Within r2SCAN meta-GGA, zinc-blende GeSi in F-43m is found to have an electron effective mass of 0.29 electron masses.